Computed values

With mBEEF, we obtain for Ta2V2CrRh (P-1) (remark: doubtful: it includes the strain energy of another functional's geometry) an E_f of -0.15 eV/atom.
Calculations on MgCdRh8Zn4Si2 (I4/mmm) (shear strain of +1.5% between the [001] and [100] directions) with r²SCAN+D3(BJ)-ATM+SOC yield a density of states N(E) averaged over approximately E_F ± 0.4 eV of 0.317 states/eV per atom.
With DFT (LDA), we obtain for Mn2Ga2Si (P-3m1) (-3% biaxial strain in the (0001) plane) a density of states N(E) averaged over approximately E_F ± 0.2 eV of 0.834 states/eV per atom, an electron spin polarization in an energy window around E_F of -19.69 %, a maximum spin magnetic moment on a single atom of 1.221 Bohr magnetons, a magnetocrystalline anisotropy energy (MAE, easy axis positive) of 0.082 meV/atom, a K_u of 1.037 MJ/m³ and an orbital contribution to the magnetic moment of the most magnetic element of 0.030 Bohr magnetons.
Calculations on BaHfSe3 (I4/mcm) with MS-PBEl yield an orientationally averaged effective hole mass (harmonic average) of 0.284 m_e.
Calculations on Hg3Zn3Se4Te2 (P3m1) ((0001)-plane biaxial strain: +1%) with Stillinger-Weber (force field) yield a strain energy of 1.557 meV/atom and a mean in-plane stress (negative in compression) of 0.914 GPa.
Calculations on SiSb (R3m) with HSE06+D3(BJ) yield an atomic volume of 26.1 A^3/atom.
With DFT (r2SCAN), we obtain for BaFeMnP2 (I-4m2) a calculated electronic band gap of 0.00 eV.
With hybrid DFT (HSE06), we obtain for GeO2 (P2_1) a calculated electronic band gap of 5.41 eV. In experiments on GeO2 (rutile, P42/mnm), the band gap is 4.68 eV.
Calculations on VFeIr2 (Pmmm) with TM yield a magnetization M of 0.61 μ_B/atom.
With hybrid DFT (HSE06), we obtain for Fe2Pt3Pd2 (C2/m) (fixed Fe2Pt3Ni2 cell) a density of states N(E) averaged over approximately E_F ± 0.2 eV of 0.484 states/eV per atom, an electron spin polarization in an energy window around E_F of -45.17 % and a maximum spin magnetic moment on a single atom of 3.523 Bohr magnetons.
Calculations on Sc5Bi4Se (I4/mmm) with DFT (r2SCAN) yield an E_f of -1.02 eV/atom.
With DFT (PBEsol), we obtain for Eu2InBi5 (I4/mmm) (remark: not the ground state) an E_f of -0.53 eV/atom.
With optB88-vdW, we obtain for Y4Hf3 (I4/mmm) ((001)-plane biaxial strain: +2%) (remark: doubtful: the average over energy may be far from the value at the Fermi level itself, and can even change the other way) a density of states N(E) averaged over approximately E_F ± 0.2 eV of 1.702 states/eV per atom.
Calculations on RuNi3Al4 (P4/mmm) with hybrid DFT (HSE06) yield an elastic stiffness coefficient c33 of 291.7 GPa, an elastic stiffness coefficient c44 of 125.9 GPa, a Voigt-Reuss-Hill Poisson ratio ν_VRH of 0.282, a longitudinal wave speed c_L in a polycrystal of 6.880 km s⁻¹, a transverse elastic wave velocity in the polycrystal of 3.792 km s⁻¹ and a Θ_D (elastic) of 548.0 K.
Calculations on SnO (Pmn21) (-1.5% biaxial strain in the (100) plane, other dimensions held) with r²SCAN+rVV10 yield an orientationally averaged effective hole mass (harmonic average) of 0.759 m_e, a strain energy of 1.766 meV/atom and a mean in-plane stress (negative in compression) of -0.724 GPa.
Calculations on Sr3NiO4 (Pm-3m) with DFT (PBEsol) (remark: not the ground state; without LO-TO splitting) yield a highest optical phonon frequency at Γ of 343 cm^-1.
Calculations on Nb3Mo13 (Amm2) with MACE-MPA-0 (machine-learned potential) yield an E_f of -0.06 eV/atom.
With DFT (LDA), we obtain for K3Na2AuO2Te (P-4m2) ((001)-plane biaxial strain: -2%) an orientationally averaged effective hole mass (harmonic average) of 1.145 m_e, a strain energy of 4.201 meV/atom and a mean in-plane stress (negative in compression) of -1.412 GPa.
Calculations on CsRbReO4 (I-4) with r²SCAN+rVV10 yield an E_f of -1.83 eV/atom.
With hybrid DFT (HSE06), we obtain for BeCd3SeTe3 (Amm2) an electron band mass of 0.13 m_e.
With rVV10, we obtain for V5Ir (Cmmm) an atomic volume of 13.6 A^3/atom.
Calculations on TaNi7 (C2/m) with DFT (PBEsol) yield an E_f of -0.18 eV/atom.
Calculations on C2H9N4O4As (Cc) with r²SCAN+rVV10 yield an E_f of -0.63 eV/atom.
With DFT (PBEsol), we obtain for Ag8Al3Ga3 (Pm) (Pm-type order, 29% pairs of dissimilar atoms) a density of states N(E) averaged over approximately E_F ± 0.4 eV of 0.284 states/eV per atom and an energy relative to the Pm ordering with 67% unlike pairs of -2.935 meV/atom.